compound & symmetry & system & theory & remark & result & measured \\
\hline
RbLa20Ag3S32 & No. 82 & - & r2SCANh & - & volume 24 Å³/atom & - \\
GdCoGa2 & Cmmm & - & BEEF-vdW & the magnetic order is undecided & largest atomic moment 6.97 μB; magnetisation 0.00 T; size of the spin polarisation at Fermi level 0.00 %; lead of parallel spins over the best other order -5 meV per magnetic atom & - \\
CaAg2O4 & No. 88 & - & r2SCAN+U & - & magnetic moment 0.0 μB/atom & - \\
Ti2Ta3Mo4 (001) surface & No. 139 & - & r2SCAN meta-GGA & - & surface energy 2.5 J/m2 & - \\
CaSnO3 & Pnma & - & r2SCAN meta-GGA & - & depth of the self-trapped hole's level 1.68 eV; hole self-trapping energy 0.58 eV; depth of the level of a hole self-trapped on O 1.68 eV & - \\
GdScO2 & No. 166 & - & r2SCAN meta-GGA & - & density 7.61 g/cm³; energy above competing phases 118 meV/atom; cohesive energy 6.51 eV/atom; states at Fermi level 0.25 per eV per atom & - \\
Y4MgN3 & No. 194 & - & r2SCAN meta-GGA & - & density 4.77 g/cm³; cohesive energy 5.52 eV/atom; states at Fermi level 0.308 per eV per atom & - \\
Ag3Sn2Ge3P6 & No. 217 & N at an interstitial site (N_i) & a hydrogen-like model (on r2SCAN's band mass) & a hydrogen-like estimate & defect's acceptor level, above the valence-band top 0.02 eV; defect's deepest level, from the nearer band edge 0.02 eV & - \\
BaSb2O6 & No. 162 & - & r2SCAN meta-GGA & - & magnetic moment 0.0 μB/atom & - \\
Mg3ZnTe4 & No. 31 & - & r2SCAN+rVV10 & - & formation energy -0.9 eV/atom & - \\
Ca3Ag2Ga9 & No. 59 & neutral Ga-site vacancy (VGa) & r2SCAN meta-GGA & - & change of the net moment by a vacancy 0.00 μB & - \\
MnNi4 & Cmmm & - & r2SCAN meta-GGA & - & largest atomic moment 3.54 μB; magnetisation 1.33 T; size of the spin polarisation at Fermi level 45 %; lead of parallel spins over the best other order 32 meV per magnetic atom & Ni0.8Mn0.2 (alloy): ordered moment = 0.98 μB (for Mn, 96 K, in 20 kOe field, neutron diffuse scattering), saturation moment per atom = 0.43 μB (96 K, at elevated temperature, not extrapolated to 0 K, magnetization) \\